First-principles data

binary-encounter-Bethe (BEB) theory on Hartree-Fock orbitals with an ωB97M-V threshold predicts that gaseous HfCp2Me2 (name: bis(cyclopentadienyl)dimethylhafnium) (remark: not checked against measurements; its ionization threshold is unsure; Hartree-Fock's electronic state may differ from DFT's) has a total electron-impact ionization cross section at 10 eV of 0.562 Å², a total electron-impact ionization cross section at 12 eV of 2.51 Å², a total electron-impact ionization cross section at 15 eV of 5.55 Å², a total electron-impact ionization cross section at 20 eV of 12.3 Å², a total electron-impact ionization cross section at 30 eV of 22.1 Å² and a total electron-impact ionization cross section at 50 eV of 30.0 Å².

binary-encounter-Bethe (BEB) theory on Hartree-Fock orbitals with an ωB97M-V threshold gives gaseous SnCl3(NHtBu) (name: (tert-butylamido)trichlorotin) (remark: not checked against measurements) a total electron-impact ionization cross section at 10 eV of 0.0819 Å², a total electron-impact ionization cross section at 12 eV of 0.352 Å², a total electron-impact ionization cross section at 15 eV of 2.17 Å², a total electron-impact ionization cross section at 20 eV of 7.74 Å², a total electron-impact ionization cross section at 30 eV of 15.8 Å² and a total electron-impact ionization cross section at 50 eV of 22.7 Å².

binary-encounter-Bethe (BEB) theory on Hartree-Fock orbitals with an ωB97M-V threshold predicts that gaseous Ti(OMe)4(OH2) (name: aquatetramethoxotitanium) (remark: not checked against measurements; Hartree-Fock's electronic state may differ from DFT's) has a total electron-impact ionization cross section at 10 eV of 0.0454 Å², a total electron-impact ionization cross section at 12 eV of 0.290 Å², a total electron-impact ionization cross section at 15 eV of 1.84 Å², a total electron-impact ionization cross section at 20 eV of 5.84 Å², a total electron-impact ionization cross section at 30 eV of 13.0 Å² and a total electron-impact ionization cross section at 50 eV of 19.8 Å².

binary-encounter-Bethe (BEB) theory on Hartree-Fock orbitals with an ωB97M-V threshold predicts that gaseous PbMe4 (name: tetramethyllead) (remark: not checked against measurements; too low, as an outer core shell is left out) has a total electron-impact ionization cross section at 10 eV of 0.536 Å², a total electron-impact ionization cross section at 12 eV of 1.71 Å², a total electron-impact ionization cross section at 15 eV of 3.27 Å², a total electron-impact ionization cross section at 20 eV of 7.35 Å², a total electron-impact ionization cross section at 30 eV of 12.7 Å² and a total electron-impact ionization cross section at 50 eV of 16.6 Å².

binary-encounter-Bethe (BEB) theory on Hartree-Fock orbitals with an ωB97M-V threshold gives gaseous MoOCl(OEt) (name: chloro(ethoxo)oxomolybdenum) (remark: not checked against measurements; Hartree-Fock's electronic state may differ from DFT's) a total electron-impact ionization cross section at 10 eV of 0.0945 Å², a total electron-impact ionization cross section at 12 eV of 0.265 Å², a total electron-impact ionization cross section at 15 eV of 1.32 Å², a total electron-impact ionization cross section at 20 eV of 4.38 Å², a total electron-impact ionization cross section at 30 eV of 9.10 Å² and a total electron-impact ionization cross section at 50 eV of 13.3 Å².

binary-encounter-Bethe (BEB) theory on Hartree-Fock orbitals with an ωB97M-V threshold gives gaseous GeH2Et2 (name: diethylgermane) (remark: not checked against measurements) a total electron-impact ionization cross section at 10 eV of 0.0143 Å², a total electron-impact ionization cross section at 12 eV of 0.401 Å², a total electron-impact ionization cross section at 15 eV of 1.86 Å², a total electron-impact ionization cross section at 20 eV of 5.38 Å², a total electron-impact ionization cross section at 30 eV of 10.5 Å² and a total electron-impact ionization cross section at 50 eV of 14.5 Å².

binary-encounter-Bethe (BEB) theory on Hartree-Fock orbitals with an ωB97M-V threshold predicts that gaseous Pt(PF3) (name: (trifluorophosphine)platinum) (remark: not checked against measurements; its ionization threshold is unsure; Hartree-Fock's electronic state may differ from DFT's) has a total electron-impact ionization cross section at 10 eV of 0.169 Å², a total electron-impact ionization cross section at 12 eV of 0.783 Å², a total electron-impact ionization cross section at 15 eV of 2.04 Å², a total electron-impact ionization cross section at 20 eV of 3.91 Å², a total electron-impact ionization cross section at 30 eV of 7.21 Å² and a total electron-impact ionization cross section at 50 eV of 10.3 Å².

binary-encounter-Bethe (BEB) theory on Hartree-Fock orbitals with an ωB97M-V threshold gives gaseous Pt(CO)2(SMe2) (name: dicarbonyl(dimethyl sulfide)platinum) (remark: not checked against measurements; Hartree-Fock's electronic state may differ from DFT's) a total electron-impact ionization cross section at 10 eV of 0.419 Å², a total electron-impact ionization cross section at 12 eV of 1.35 Å², a total electron-impact ionization cross section at 15 eV of 3.15 Å², a total electron-impact ionization cross section at 20 eV of 6.89 Å², a total electron-impact ionization cross section at 30 eV of 13.2 Å² and a total electron-impact ionization cross section at 50 eV of 18.8 Å².

binary-encounter-Bethe (BEB) theory on Hartree-Fock orbitals with an ωB97M-V threshold predicts that gaseous Rh(CO)3(NO) (name: tricarbonyl(nitrosyl)rhodium) (remark: not checked against measurements; its ionization threshold is unsure; Hartree-Fock's electronic state may differ from DFT's) has a total electron-impact ionization cross section at 10 eV of 0.319 Å², a total electron-impact ionization cross section at 12 eV of 0.911 Å², a total electron-impact ionization cross section at 15 eV of 2.00 Å², a total electron-impact ionization cross section at 20 eV of 3.97 Å², a total electron-impact ionization cross section at 30 eV of 8.54 Å² and a total electron-impact ionization cross section at 50 eV of 13.1 Å².

binary-encounter-Bethe (BEB) theory on Hartree-Fock orbitals with an ωB97M-V threshold predicts that gaseous PbH2 (name: lead dihydride) (remark: not checked against measurements; too low, as an outer core shell is left out) has a total electron-impact ionization cross section at 10 eV of 0.300 Å², a total electron-impact ionization cross section at 12 eV of 1.13 Å², a total electron-impact ionization cross section at 15 eV of 2.35 Å², a total electron-impact ionization cross section at 20 eV of 3.81 Å², a total electron-impact ionization cross section at 30 eV of 5.33 Å² and a total electron-impact ionization cross section at 50 eV of 5.86 Å².

binary-encounter-Bethe (BEB) theory on Hartree-Fock orbitals with an ωB97M-V threshold gives gaseous WCl5(NHMe) (name: pentachloro(methylamido)tungsten) (remark: not checked against measurements; Hartree-Fock's electronic state may differ from DFT's) a total electron-impact ionization cross section at 10 eV of 2.75e-05 Å², a total electron-impact ionization cross section at 12 eV of 0.279 Å², a total electron-impact ionization cross section at 15 eV of 2.43 Å², a total electron-impact ionization cross section at 20 eV of 7.90 Å², a total electron-impact ionization cross section at 30 eV of 15.7 Å² and a total electron-impact ionization cross section at 50 eV of 22.2 Å².

binary-encounter-Bethe (BEB) theory on Hartree-Fock orbitals with an ωB97M-V threshold gives gaseous IrOI (name: iodooxoiridium) (remark: not checked against measurements; its ionization threshold is unsure; Hartree-Fock's electronic state may differ from DFT's; a ground state's spin is unsure; spin-contaminated) a total electron-impact ionization cross section at 10 eV of 0.0935 Å², a total electron-impact ionization cross section at 12 eV of 0.709 Å², a total electron-impact ionization cross section at 15 eV of 2.25 Å², a total electron-impact ionization cross section at 20 eV of 4.81 Å², a total electron-impact ionization cross section at 30 eV of 8.12 Å² and a total electron-impact ionization cross section at 50 eV of 10.6 Å².

binary-encounter-Bethe (BEB) theory on Hartree-Fock orbitals with an ωB97M-V threshold predicts that gaseous RuF2(CO)4 (name: tetracarbonyldifluororuthenium) (remark: not checked against measurements; Hartree-Fock's electronic state may differ from DFT's) has a total electron-impact ionization cross section at 10 eV of 0.0117 Å², a total electron-impact ionization cross section at 12 eV of 0.164 Å², a total electron-impact ionization cross section at 15 eV of 0.638 Å², a total electron-impact ionization cross section at 20 eV of 2.44 Å², a total electron-impact ionization cross section at 30 eV of 7.39 Å² and a total electron-impact ionization cross section at 50 eV of 12.7 Å².

binary-encounter-Bethe (BEB) theory on Hartree-Fock orbitals with an ωB97M-V threshold predicts that gaseous RuI(CO) (name: carbonyliodoruthenium) (remark: not checked against measurements; Hartree-Fock's electronic state may differ from DFT's; a ground state's spin is unsure) has a total electron-impact ionization cross section at 10 eV of 0.659 Å², a total electron-impact ionization cross section at 12 eV of 2.00 Å², a total electron-impact ionization cross section at 15 eV of 4.04 Å², a total electron-impact ionization cross section at 20 eV of 6.80 Å², a total electron-impact ionization cross section at 30 eV of 10.4 Å² and a total electron-impact ionization cross section at 50 eV of 12.7 Å².

binary-encounter-Bethe (BEB) theory on Hartree-Fock orbitals with an ωB97M-V threshold predicts that gaseous Zn(NHMe)2 (name: bis(methylamido)zinc) (remark: not checked against measurements) has a total electron-impact ionization cross section at 10 eV of 0.626 Å², a total electron-impact ionization cross section at 12 eV of 1.30 Å², a total electron-impact ionization cross section at 15 eV of 2.50 Å², a total electron-impact ionization cross section at 20 eV of 5.21 Å², a total electron-impact ionization cross section at 30 eV of 9.22 Å² and a total electron-impact ionization cross section at 50 eV of 12.8 Å².

binary-encounter-Bethe (BEB) theory on Hartree-Fock orbitals with an ωB97M-V threshold gives gaseous InH2(SiMe3) (name: dihydrido(trimethylsilyl)indium) (remark: not checked against measurements) a total electron-impact ionization cross section at 10 eV of 0.346 Å², a total electron-impact ionization cross section at 12 eV of 1.09 Å², a total electron-impact ionization cross section at 15 eV of 2.82 Å², a total electron-impact ionization cross section at 20 eV of 6.85 Å², a total electron-impact ionization cross section at 30 eV of 12.2 Å² and a total electron-impact ionization cross section at 50 eV of 16.3 Å².

binary-encounter-Bethe (BEB) theory on Hartree-Fock orbitals with an ωB97M-V threshold predicts that gaseous TiPhCl3 (name: trichloro(phenyl)titanium) (remark: not checked against measurements; Hartree-Fock's electronic state may differ from DFT's) has a total electron-impact ionization cross section at 10 eV of 0.163 Å², a total electron-impact ionization cross section at 12 eV of 0.828 Å², a total electron-impact ionization cross section at 15 eV of 2.95 Å², a total electron-impact ionization cross section at 20 eV of 8.34 Å², a total electron-impact ionization cross section at 30 eV of 15.9 Å² and a total electron-impact ionization cross section at 50 eV of 22.3 Å².

binary-encounter-Bethe (BEB) theory on Hartree-Fock orbitals with an ωB97M-V threshold predicts that gaseous SiCl3(StBu) (name: (tert-butanethiolato)trichlorosilane) (remark: not checked against measurements) has a total electron-impact ionization cross section at 10 eV of 0.108 Å², a total electron-impact ionization cross section at 12 eV of 0.520 Å², a total electron-impact ionization cross section at 15 eV of 2.57 Å², a total electron-impact ionization cross section at 20 eV of 8.29 Å², a total electron-impact ionization cross section at 30 eV of 16.6 Å² and a total electron-impact ionization cross section at 50 eV of 23.5 Å².

binary-encounter-Bethe (BEB) theory on Hartree-Fock orbitals with an ωB97M-V threshold predicts that gaseous RuH2(CO)4 (name: tetracarbonyldihydridoruthenium) (remark: not checked against measurements; Hartree-Fock's electronic state may differ from DFT's) has a total electron-impact ionization cross section at 10 eV of 0.0382 Å², a total electron-impact ionization cross section at 12 eV of 0.336 Å², a total electron-impact ionization cross section at 15 eV of 1.51 Å², a total electron-impact ionization cross section at 20 eV of 3.69 Å², a total electron-impact ionization cross section at 30 eV of 8.60 Å² and a total electron-impact ionization cross section at 50 eV of 13.3 Å².

binary-encounter-Bethe (BEB) theory on Hartree-Fock orbitals with an ωB97M-V threshold predicts that gaseous WCl5(OMe2) (name: pentachloro(dimethyl ether)tungsten) (remark: not checked against measurements; its ionization threshold is unsure; Hartree-Fock's electronic state may differ from DFT's) has a total electron-impact ionization cross section at 10 eV of 0.130 Å², a total electron-impact ionization cross section at 12 eV of 0.360 Å², a total electron-impact ionization cross section at 15 eV of 2.60 Å², a total electron-impact ionization cross section at 20 eV of 8.44 Å², a total electron-impact ionization cross section at 30 eV of 16.9 Å² and a total electron-impact ionization cross section at 50 eV of 24.1 Å².

binary-encounter-Bethe (BEB) theory on Hartree-Fock orbitals with an ωB97M-V threshold predicts that gaseous SiCl3(acac) (name: (acetylacetonato)trichlorosilane) (remark: not checked against measurements) has a total electron-impact ionization cross section at 10 eV of 0.0179 Å², a total electron-impact ionization cross section at 12 eV of 0.491 Å², a total electron-impact ionization cross section at 15 eV of 2.71 Å², a total electron-impact ionization cross section at 20 eV of 7.73 Å², a total electron-impact ionization cross section at 30 eV of 15.6 Å² and a total electron-impact ionization cross section at 50 eV of 22.7 Å².

binary-encounter-Bethe (BEB) theory on Hartree-Fock orbitals with an ωB97M-V threshold gives gaseous MgI(NH2) (name: amidoiodomagnesium) (remark: not checked against measurements) a total electron-impact ionization cross section at 10 eV of 0.171 Å², a total electron-impact ionization cross section at 12 eV of 1.41 Å², a total electron-impact ionization cross section at 15 eV of 3.42 Å², a total electron-impact ionization cross section at 20 eV of 6.12 Å², a total electron-impact ionization cross section at 30 eV of 9.09 Å² and a total electron-impact ionization cross section at 50 eV of 10.8 Å².

binary-encounter-Bethe (BEB) theory on Hartree-Fock orbitals with an ωB97M-V threshold predicts that gaseous ZrCp(OH)3 (name: (cyclopentadienyl)trihydroxozirconium) (remark: not checked against measurements; Hartree-Fock's electronic state may differ from DFT's) has a total electron-impact ionization cross section at 10 eV of 0.311 Å², a total electron-impact ionization cross section at 12 eV of 1.00 Å², a total electron-impact ionization cross section at 15 eV of 2.52 Å², a total electron-impact ionization cross section at 20 eV of 6.32 Å², a total electron-impact ionization cross section at 30 eV of 12.3 Å² and a total electron-impact ionization cross section at 50 eV of 17.7 Å².

binary-encounter-Bethe (BEB) theory on Hartree-Fock orbitals with an ωB97M-V threshold gives gaseous SnH3(OSiMe3) (name: trihydrido(trimethylsiloxo)tin) (remark: not checked against measurements) a total electron-impact ionization cross section at 10 eV of 0.0317 Å², a total electron-impact ionization cross section at 12 eV of 0.372 Å², a total electron-impact ionization cross section at 15 eV of 1.87 Å², a total electron-impact ionization cross section at 20 eV of 6.15 Å², a total electron-impact ionization cross section at 30 eV of 12.2 Å² and a total electron-impact ionization cross section at 50 eV of 16.9 Å².

binary-encounter-Bethe (BEB) theory on Hartree-Fock orbitals with an ωB97M-V threshold predicts that gaseous PCl2(NEtMe) (name: dichloro(ethylmethylamino)phosphine) (remark: not checked against measurements) has a total electron-impact ionization cross section at 10 eV of 0.145 Å², a total electron-impact ionization cross section at 12 eV of 0.684 Å², a total electron-impact ionization cross section at 15 eV of 2.36 Å², a total electron-impact ionization cross section at 20 eV of 6.57 Å², a total electron-impact ionization cross section at 30 eV of 12.8 Å² and a total electron-impact ionization cross section at 50 eV of 18.0 Å².

binary-encounter-Bethe (BEB) theory on Hartree-Fock orbitals with an ωB97M-V threshold gives gaseous NiS (name: nickel monosulfide) (remark: not checked against measurements; Hartree-Fock's electronic state may differ from DFT's) a total electron-impact ionization cross section at 10 eV of 0.198 Å², a total electron-impact ionization cross section at 12 eV of 0.729 Å², a total electron-impact ionization cross section at 15 eV of 1.88 Å², a total electron-impact ionization cross section at 20 eV of 3.35 Å², a total electron-impact ionization cross section at 30 eV of 5.15 Å² and a total electron-impact ionization cross section at 50 eV of 6.40 Å².

binary-encounter-Bethe (BEB) theory on Hartree-Fock orbitals with an ωB97M-V threshold gives gaseous BMe(NH2)2 (name: diamino(methyl)borane) (remark: not checked against measurements) a total electron-impact ionization cross section at 10 eV of 0.0991 Å², a total electron-impact ionization cross section at 12 eV of 0.373 Å², a total electron-impact ionization cross section at 15 eV of 1.23 Å², a total electron-impact ionization cross section at 20 eV of 3.24 Å², a total electron-impact ionization cross section at 30 eV of 6.41 Å² and a total electron-impact ionization cross section at 50 eV of 9.18 Å².

binary-encounter-Bethe (BEB) theory on Hartree-Fock orbitals with an ωB97M-V threshold predicts that gaseous EtC≡CEt (name: 3-hexyne) (remark: not checked against measurements) has a total electron-impact ionization cross section at 10 eV of 0.242 Å², a total electron-impact ionization cross section at 12 eV of 0.907 Å², a total electron-impact ionization cross section at 15 eV of 2.08 Å², a total electron-impact ionization cross section at 20 eV of 5.26 Å², a total electron-impact ionization cross section at 30 eV of 10.0 Å² and a total electron-impact ionization cross section at 50 eV of 14.1 Å².

binary-encounter-Bethe (BEB) theory on Hartree-Fock orbitals with an ωB97M-V threshold gives gaseous MoCl4 (name: molybdenum tetrachloride) (remark: not checked against measurements; Hartree-Fock's electronic state may differ from DFT's) a total electron-impact ionization cross section at 10 eV of 0.115 Å², a total electron-impact ionization cross section at 12 eV of 0.397 Å², a total electron-impact ionization cross section at 15 eV of 1.50 Å², a total electron-impact ionization cross section at 20 eV of 5.41 Å², a total electron-impact ionization cross section at 30 eV of 10.6 Å² and a total electron-impact ionization cross section at 50 eV of 14.8 Å².

binary-encounter-Bethe (BEB) theory on Hartree-Fock orbitals with an ωB97M-V threshold predicts that gaseous SbFCl (name: chlorofluoroantimony) (remark: not checked against measurements) has a total electron-impact ionization cross section at 10 eV of 0.197 Å², a total electron-impact ionization cross section at 12 eV of 0.465 Å², a total electron-impact ionization cross section at 15 eV of 1.36 Å², a total electron-impact ionization cross section at 20 eV of 3.12 Å², a total electron-impact ionization cross section at 30 eV of 5.60 Å² and a total electron-impact ionization cross section at 50 eV of 7.53 Å².

binary-encounter-Bethe (BEB) theory on Hartree-Fock orbitals with an ωB97M-V threshold predicts that gaseous MgEt2 (name: diethylmagnesium) (remark: not checked against measurements) has a total electron-impact ionization cross section at 10 eV of 0.478 Å², a total electron-impact ionization cross section at 12 eV of 1.26 Å², a total electron-impact ionization cross section at 15 eV of 2.95 Å², a total electron-impact ionization cross section at 20 eV of 6.52 Å², a total electron-impact ionization cross section at 30 eV of 11.2 Å² and a total electron-impact ionization cross section at 50 eV of 14.6 Å².

binary-encounter-Bethe (BEB) theory on Hartree-Fock orbitals with an ωB97M-V threshold gives gaseous GeCl(NH2)2 (name: diamidochlorogermanium) (remark: not checked against measurements) a total electron-impact ionization cross section at 10 eV of 0.194 Å², a total electron-impact ionization cross section at 12 eV of 0.513 Å², a total electron-impact ionization cross section at 15 eV of 1.80 Å², a total electron-impact ionization cross section at 20 eV of 4.28 Å², a total electron-impact ionization cross section at 30 eV of 7.83 Å² and a total electron-impact ionization cross section at 50 eV of 10.7 Å².